| Crystal | Case | Theory | Remark | Instantaneous separation r between the projectile and its nearest neighbour at 130.2 fs [Å] | Instantaneous separation r between the projectile and its nearest neighbour at 172.2 fs [Å] | Instantaneous separation r between the projectile and its nearest neighbour at 208.2 fs [Å] | Instantaneous separation r between the projectile and its nearest neighbour at 244.2 fs [Å] | Instantaneous separation r between the projectile and its nearest neighbour at 280.2 fs [Å] |
|---|---|---|---|---|---|---|---|---|
| bare (111) face of Pt | one impact of a neutral 6.8 eV Xe atom, incident at 30° from the normal, on a line that passes 0.53 Å from Pt at the top and 0.58 Å from Pt 2.3 Å below the top, slab at 0 K, depths below the host's highest atom, negative above it | r²SCAN molecular dynamics | one trajectory, not a mean | 2.49 | 3.20 | 3.55 | 3.94 | 4.35 |